DFT results

MoCl5 adsorbed on a full inhibitor layer of butanal (bound by butanal → C4H7O* + ½ H2; 5.4 per nm²) on clean platinum (111) surface (1.67 nm² supercell, gas pressure 10 Pa) was studied in transition-state theory on optB88-vdW//r2SCAN+rVV10 (remark: not checked against measurements; the adsorbed precursor is ionized, so this holds only at about one per cell; the reference layer relaxed to a lower form; with estimated vibrations), where its lg θ_eq for molecular adsorption at 400 °C, with no reactions considered equals -6.2.
Within transition-state theory on optB88-vdW//r2SCAN+rVV10, tricarbonyl(trimethylenemethane)ruthenium adsorbed on a full inhibitor layer of pinacolborane (bound by HBpin → BC6H12O2* + ½ H2; 2.5 per nm²) on bare Ru(0001) (1.57 nm² cell, gas at 10 Pa) (remark: not checked against measurements; with estimated vibrations) is found to have a lg θ_eq for molecular adsorption at 250 °C, with no reactions considered of -9.3.
Within transition-state theory on optB88-vdW//r2SCAN+rVV10, tricarbonyl(trimethylenemethane)ruthenium adsorbed on a full inhibitor layer of 3-hexyne (bound by hexyne + H* → C6H11*; 2.8 per nm²), less one molecule per cell, on OH-terminated wz-CoO(0001), 5.7 bridge-bonded OH per nm², a model for cobalt's native oxide (1.40 nm² supercell, gas pressure 10 Pa) (remark: not checked against measurements; this method nearly closes the oxide's gap; with estimated vibrations) is found to have a lg θ_eq for molecular adsorption at 250 °C, with no reactions considered of -6.7.
MoOCl4 adsorbed on a-InGaZnO4 with a surface OH coverage of 6.9 per nm² (1.16 nm² supercell, gas pressure 10 Pa) was studied in transition-state theory on ωB97M-V//r2SCAN+rVV10 (remark: not checked against measurements; includes a rearrangement of the surface; one patch of a glass that a learned potential made; the adsorbed molecule has a nearly broken bond; the slab has a lower form), where its lg θ_eq for molecular adsorption at 250 °C, with no reactions considered equals 0.0.
Within transition-state theory on rev-vdW-DF2//r2SCAN+rVV10, RuO4 adsorbed on dimerized Ge(100)-(2×1) surface saturated with one H atom per dimer atom (1.28 nm² supercell, gas pressure 10 Pa) (remark: not checked against measurements; an electron probably moves on adsorption) is found to have a lg θ_eq for molecular adsorption at 250 °C, with no reactions considered of -7.1.
Within transition-state theory on rev-vdW-DF2//r2SCAN+rVV10, tricarbonyl(2,3-dimethylbutadiene)ruthenium adsorbed on (111) face of TiN with a complete NH adlayer in the bulk-continuation nitrogen sites (0.93 nm² supercell, gas pressure 10 Pa) (remark: not checked against measurements) is found to have a lg θ_eq for molecular adsorption at 250 °C, with no reactions considered of -9.7.
H2 adsorbed on amorphous MoO3 with 4.1 OH per nm² (a model of molybdenum's native oxide), carrying the product of O-H* + Ru(EtCp)(NC4H4) → O-Ru(EtCp)* + pyrrole (1.46 nm² supercell, gas pressure 10 Pa) was studied in transition-state theory on rev-vdW-DF2//r2SCAN+rVV10 (remark: not checked against measurements; one patch of a glass that a learned potential made; the precursor's own reaction is doubtful), where its lg θ_eq for molecular adsorption at 250 °C, with no reactions considered equals -7.3.
Within transition-state theory on optB88-vdW//r2SCAN+rVV10, bis(diethylamino)silane adsorbed on a full inhibitor layer of aniline (bound by aniline → C6H6N* + ½ H2; 2.7 per nm²), less one molecule per cell, on clean tungsten (110) surface (1.48 nm² supercell, gas pressure 10 Pa) (remark: not checked against measurements; with estimated vibrations) is found to have a lg θ_eq for molecular adsorption at 250 °C, with no reactions considered of 0.0.
Bis(ethylcyclopentadienyl)ruthenium adsorbed on a full inhibitor layer of butylphosphonic acid (bound by BuPO3H2 → PC4H10O3* + ½ H2; 5.4 per nm²), less one molecule per cell, on clean copper (111) surface (1.48 nm² supercell, gas pressure 10 Pa) was studied in transition-state theory on rev-vdW-DF2//r2SCAN+rVV10 (remark: not checked against measurements; the reference layer relaxed to a lower form; with estimated vibrations), where its lg θ_eq for molecular adsorption at 250 °C, with no reactions considered equals -10.5.
Within transition-state theory on r2SCAN+rVV10, tetrakis(dimethylamido)hafnium adsorbed on a full inhibitor layer of (3-aminopropyl)triethoxysilane (bound by APTES → SiC9H22NO3* + H*; 1.7 per nm²), less one molecule per cell, on amorphous Si3N4 surface with 4.3 NH2 nm⁻² and 4.3 NH nm⁻² (1.16 nm² supercell, gas pressure 10 Pa) (remark: not checked against measurements; one patch of a glass that a learned potential made; the slab has a lower form; with estimated vibrations) is found to have a lg θ_eq for molecular adsorption at 250 °C, with no reactions considered of -11.2.
Tricarbonyl(2,3-dimethylbutadiene)ruthenium adsorbed on HfO2(-111) (monoclinic, chlorinated, terminal Cl 2.3/nm², bridging Cl 6.9/nm²) (1.31 nm² supercell, gas pressure 10 Pa) was studied in transition-state theory on ωB97M-V//r2SCAN+rVV10 (remark: not checked against measurements; includes the strain of a crowded layer), where its lg θ_eq for molecular adsorption at 250 °C, with no reactions considered equals -8.3.
Within transition-state theory on r2SCAN+rVV10, HfCl4 adsorbed on a full inhibitor layer of aniline (bound by aniline → aniline*; 0.9 per nm²) on a-Al2O3 with 7.2 F/nm² (1.11 nm² supercell, gas pressure 10 Pa) (remark: not checked against measurements; one patch of a glass that a learned potential made; the slab has a lower form; with estimated vibrations) is found to have a lg θ_eq for molecular adsorption at 250 °C, with no reactions considered of -0.8.